rhombohedral SrRhIr₂Ga₄ (space group R3̄m) by r²SCAN -> electrons per atom (filled shells, Ga 4p) 2.2, band centre from the Fermi level (filled shells, Ga 4p) -3.81 eV
tetragonal Ba₂ErCu₃O₆ (space group P4/mmm) by r2SCAN+U -> electrons per atom (filled shells, Ba 5p) 5.9, band centre from the valence band top (filled shells, Ba 5p) -11.44 eV, electrons per atom (filled shells, Er 5d) 1.2, band centre from the valence band top (filled shells, Er 5d) -3.75 eV, electrons per atom (filled shells, Cu 3d) 9.4, band centre from the valence band top (filled shells, Cu 3d) -3.47 eV
orthorhombic V₂Ni₂Ga (space group Cmmm) by r²SCAN -> electrons per atom (filled shells, V 3d) 4.0, band centre from the Fermi level (filled shells, V 3d) -1.79 eV, electrons per atom (filled shells, Ni 3d) 8.8, band centre from the Fermi level (filled shells, Ni 3d) -2.27 eV, electrons per atom (filled shells, Ga 4s) 1.1, band centre from the Fermi level (filled shells, Ga 4s) -7.49 eV
orthorhombic La₃InGe (space group Fmmm) by r²SCAN -> electrons per atom (filled shells, In 5p) 2.2, band centre from the Fermi level (filled shells, In 5p) -1.44 eV, electrons per atom (filled shells, Ge 4s) 1.3, band centre from the Fermi level (filled shells, Ge 4s) -8.01 eV, electrons per atom (filled shells, Ge 4p) 2.8, band centre from the Fermi level (filled shells, Ge 4p) -1.87 eV
monoclinic NaICl₆ (space group C2/c) by r2SCAN+rVV10 -> electrons per atom (filled shells, I 5p) 3.3, electrons per atom (filled shells, Cl 3p) 5.4, band centre from the valence band top (filled shells, Cl 3p) -1.61 eV
Sc3CoNi8 (space group R3m) by r²SCAN -> electrons per atom (filled shells, Sc 3d) 2.0, band centre from the Fermi level (filled shells, Sc 3d) -2.37 eV, electrons per atom (filled shells, Co 3d) 7.7, band centre from the Fermi level (filled shells, Co 3d) -2.07 eV, electrons per atom (filled shells, Ni 3d) 8.9, band centre from the Fermi level (filled shells, Ni 3d) -2.06 eV
GdPS4 (space group I41/acd) by r²SCAN -> electrons per atom (filled shells, Gd 5d) 1.7, electrons per atom (filled shells, Gd 4f) 7.1, band centre from the valence band top (filled shells, Gd 4f) -4.56 eV, electrons per atom (filled shells, P 3p) 2.8, electrons per atom (filled shells, S 3p) 4.6, band centre from the valence band top (filled shells, S 3p) -2.22 eV
cubic Cr₄RhIr (space group F4̄3m) by r²SCAN -> electrons per atom (filled shells, Cr 3d) 5.2, band centre from the Fermi level (filled shells, Cr 3d) -2.58 eV, electrons per atom (filled shells, Rh 4d) 8.2, band centre from the Fermi level (filled shells, Rh 4d) -3.31 eV, electrons per atom (filled shells, Ir 5d) 7.9, band centre from the Fermi level (filled shells, Ir 5d) -3.70 eV
orthorhombic HfVMn (space group Amm2) by r²SCAN -> electrons per atom (filled shells, Hf 5d) 3.2, band centre from the Fermi level (filled shells, Hf 5d) -1.62 eV, electrons per atom (filled shells, V 3d) 4.0, band centre from the Fermi level (filled shells, V 3d) -1.33 eV, electrons per atom (filled shells, Mn 3d) 5.8, band centre from the Fermi level (filled shells, Mn 3d) -2.16 eV
triclinic C₉H₉N₃O₄ (space group P1̄) by r2SCAN+rVV10 -> electrons per atom (filled shells, C 2p) 2.5, band centre from the valence band top (filled shells, C 2p) -4.50 eV, electrons per atom (filled shells, H 1s) 0.7, band centre from the valence band top (filled shells, H 1s) -4.52 eV, electrons per atom (filled shells, O 2p) 4.4, band centre from the valence band top (filled shells, O 2p) -2.97 eV
AcPtAl2Ge (space group I4mm) by r²SCAN -> electrons per atom (filled shells, Al 3p) 2.0, band centre from the Fermi level (filled shells, Al 3p) -3.78 eV, electrons per atom (filled shells, Ge 4s) 1.3, band centre from the Fermi level (filled shells, Ge 4s) -8.71 eV, electrons per atom (filled shells, Ge 4p) 2.9, band centre from the Fermi level (filled shells, Ge 4p) -3.08 eV
orthorhombic ZnP₃ (space group Pmmn) by r²SCAN -> electrons per atom (filled shells, Zn 3d) 10, band centre from the Fermi level (filled shells, Zn 3d) -7.77 eV, electrons per atom (filled shells, P 3p) 3.7, band centre from the Fermi level (filled shells, P 3p) -4.81 eV
tetragonal GdCo₂B₂ (space group I4/mmm) by r²SCAN -> electrons per atom (filled shells, B 2p) 2.5, band centre from the Fermi level (filled shells, B 2p) -3.47 eV
monoclinic Ag₄Zn₂Ga₅ (space group C2/m) by r²SCAN -> electrons per atom (filled shells, Ag 4d) 9.8, band centre from the Fermi level (filled shells, Ag 4d) -5.35 eV, electrons per atom (filled shells, Zn 3d) 10, band centre from the Fermi level (filled shells, Zn 3d) -7.75 eV, electrons per atom (filled shells, Ga 4s) 1.3, band centre from the Fermi level (filled shells, Ga 4s) -5.88 eV
trigonal LiInUBr₆ (space group P3̄1c) by r2SCAN+U -> electrons per atom (filled shells, In 5s) 1.9, band centre from the valence band top (filled shells, In 5s) -2.46 eV, electrons per atom (filled shells, In 5p) 0.7, electrons per atom (filled shells, U 6d) 2.2, electrons per atom (filled shells, U 5f) 2.8, band centre from the valence band top (filled shells, U 5f) -1.34 eV
Sr2MgAg3Sb4 (space group P-4m2) by r2SCAN+rVV10 -> electrons per atom (filled shells, Ag 4d) 9.8, band centre from the Fermi level (filled shells, Ag 4d) -5.47 eV, electrons per atom (filled shells, Sb 5s) 1.8, band centre from the Fermi level (filled shells, Sb 5s) -9.74 eV, electrons per atom (filled shells, Sb 5p) 4.3, band centre from the Fermi level (filled shells, Sb 5p) -3.14 eV
cubic La₁₇Al₄Ge₉N₃₃ (space group F4̄3m) by r²SCAN -> electrons per atom (filled shells, La 5d) 1.3, band centre from the valence band top (filled shells, La 5d) -2.08 eV, electrons per atom (filled shells, La 4f) 0.2, band centre from the valence band top (filled shells, La 4f) -1.17 eV, electrons per atom (filled shells, Al 3p) 0.8, band centre from the valence band top (filled shells, Al 3p) -2.86 eV
BiMo2F11 (space group Ibam) by r2SCAN+U -> electrons per atom (filled shells, F 2p) 5.6, band centre from the valence band top (filled shells, F 2p) -4.02 eV
hexagonal Sc₄SnGeC₂ (space group P6̄m2) by r²SCAN -> electrons per atom (filled shells, Ge 4p) 3.0, band centre from the Fermi level (filled shells, Ge 4p) -2.06 eV, electrons per atom (filled shells, C 2p) 3.5, band centre from the Fermi level (filled shells, C 2p) -2.04 eV
Gd3Mg3TlIn2 (space group P-62m) by r²SCAN -> electrons per atom (filled shells, Gd 5d) 2.2, band centre from the Fermi level (filled shells, Gd 5d) -1.79 eV, electrons per atom (filled shells, Gd 4f) 7.0, band centre from the Fermi level (filled shells, Gd 4f) -5.91 eV, electrons per atom (filled shells, Tl 6s) 1.5, band centre from the Fermi level (filled shells, Tl 6s) -7.45 eV
hexagonal TaMnGe (space group P6̄2m) by r²SCAN -> electrons per atom (filled shells, Ge 4p) 3.2, band centre from the Fermi level (filled shells, Ge 4p) -4.09 eV
CaPtZn2 (space group Cmcm) by r²SCAN -> electrons per atom (filled shells, Pt 5d) 9.5, band centre from the Fermi level (filled shells, Pt 5d) -3.36 eV, electrons per atom (filled shells, Zn 3d) 10, band centre from the Fermi level (filled shells, Zn 3d) -7.38 eV
monoclinic La₄NiIn (space group P2₁/m) by r²SCAN -> electrons per atom (filled shells, La 5d) 2.3, band centre from the Fermi level (filled shells, La 5d) -1.36 eV, electrons per atom (filled shells, La 4f) 0.1, band centre from the Fermi level (filled shells, La 4f) -1.15 eV, electrons per atom (filled shells, Ni 3d) 8.8, band centre from the Fermi level (filled shells, Ni 3d) -2.20 eV
orthorhombic Cs₂NaTlAs₂ (space group Ibam) by r2SCAN+rVV10 -> electrons per atom (filled shells, Cs 5p) 5.9, band centre from the valence band top (filled shells, Cs 5p) -9.56 eV, electrons per atom (filled shells, Tl 6s) 1.3, band centre from the valence band top (filled shells, Tl 6s) -6.18 eV, electrons per atom (filled shells, Tl 6p) 1.8, electrons per atom (filled shells, As 4s) 1.7
tetragonal RaLaCuO₂(BO₃) (space group P4bm) by r2SCAN+U -> electrons per atom (filled shells, La 5d) 1.2, band centre from the valence band top (filled shells, La 5d) -2.98 eV, electrons per atom (filled shells, La 4f) 0.2, band centre from the valence band top (filled shells, La 4f) -1.88 eV, electrons per atom (filled shells, Cu 3d) 9.2, band centre from the valence band top (filled shells, Cu 3d) -3.55 eV
Ca2(HF)2(AsF6)(HF2)2F (space group P4322) by r²SCAN -> electrons per atom (filled shells, F 2p) 5.6, band centre from the valence band top (filled shells, F 2p) -1.64 eV
hcp Tm (space group P6₃/mmc) by r²SCAN -> electrons per atom (filled shells, Tm 5d) 2.0, band centre from the Fermi level (filled shells, Tm 5d) -1.11 eV
HfZrTiNiPd3As4 (space group Pm) by r²SCAN -> electrons per atom (filled shells, Ni 3d) 8.9, band centre from the Fermi level (filled shells, Ni 3d) -2.11 eV, electrons per atom (filled shells, Pd 4d) 9.2, band centre from the Fermi level (filled shells, Pd 4d) -3.75 eV, electrons per atom (filled shells, As 4s) 1.6, band centre from the Fermi level (filled shells, As 4s) -12.09 eV
KLaS4 (space group P4/nbm) by r2SCAN+rVV10 -> electrons per atom (filled shells, K 3p) 6.0, band centre from the valence band top (filled shells, K 3p) -13.52 eV, electrons per atom (filled shells, La 5d) 1.8, electrons per atom (filled shells, La 4f) 0.2, band centre from the valence band top (filled shells, La 4f) -1.74 eV, electrons per atom (filled shells, S 3p) 4.5
hexagonal BaAgAs (space group P6₃/mmc) by r2SCAN+rVV10 -> electrons per atom (filled shells, As 4p) 4.6, band centre from the valence band top (filled shells, As 4p) -2.36 eV
tetragonal La₂MgPt₄Zn₃ (space group P4̄m2) by r²SCAN -> electrons per atom (filled shells, La 5d) 2.2, band centre from the Fermi level (filled shells, La 5d) -2.90 eV, electrons per atom (filled shells, La 4f) 0.2, band centre from the Fermi level (filled shells, La 4f) -2.29 eV, electrons per atom (filled shells, Pt 5d) 9.2, band centre from the Fermi level (filled shells, Pt 5d) -3.37 eV
tetragonal Mg₄PtAu₃ (space group P4/mmm) by r²SCAN -> electrons per atom (filled shells, Pt 5d) 9.4, band centre from the Fermi level (filled shells, Pt 5d) -3.24 eV, electrons per atom (filled shells, Au 5d) 9.8, band centre from the Fermi level (filled shells, Au 5d) -5.09 eV